DFT results

CCSD(T)//PBE0-D3(BJ) run on gas-phase reaction GaMe3(NMe3) → GaMe3 + NMe3 finished: bond dissociation energy at 298 K (as an enthalpy) = 93.6 kJ mol⁻¹
CCSD(T)//PBE0-D3(BJ) run on gas-phase reaction W(CO)5(PF3) → W(CO)4(PF3) + CO finished: bond dissociation energy at 298 K (as an enthalpy) = 186.5 kJ mol⁻¹
r2SCAN-D4//PBE0-D3(BJ) run on gas-phase reaction MoCl4(thf)2 → MoCl4(thf) + THF, thf: tetrahydrofuran (remark: this method missed its lab check) finished: bond dissociation energy at 298 K (as an enthalpy) = 66.8 kJ mol⁻¹
PBE0-D3(BJ) run on gas-phase reaction AlCl3(NH2Me) → AlCl3 + MeNH2 (remark: this method missed its lab check) finished: bond dissociation energy at 298 K (as an enthalpy) = 175.0 kJ mol⁻¹, reaction entropy at 298 K and 1 bar = 155 J/(mol K)
ωB97M(2)//PBE0-D3(BJ) run on the gas-phase reaction InCl3(OMe2) → InCl3 + Me2O (remark: this method missed its lab check) finished: bond dissociation energy at 298 K (as an enthalpy) = 102.1 kJ mol⁻¹
ωB97M-V//PBE0-D3(BJ) run on gas-phase reaction AlMeCl2(NH3) → AlMeCl2 + NH3 (remark: this method missed its lab check) finished: bond dissociation energy at 298 K (as an enthalpy) = 131.5 kJ mol⁻¹, Gibbs free energy of reaction at 298 K and 1 bar = 90 kJ mol⁻¹, Gibbs free energy of reaction at 500 K and 1 bar = 62 kJ mol⁻¹, Gibbs free energy of reaction at 700 K and 1 bar = 35 kJ mol⁻¹
r2SCAN-D4//PBE0-D3(BJ) run on gas-phase reaction SiMe2(OH)2 → SiMe(OH)2 + Me finished: bond dissociation energy at 298 K (as an enthalpy) = 366.8 kJ mol⁻¹
ωB97M(2)//PBE0-D3(BJ) run on gas-phase reaction BiCl2(NiPr2) → BiCl2 + NiPr2 (remark: not checked against measurements) finished: bond dissociation energy at 298 K (as an enthalpy) = 193.7 kJ mol⁻¹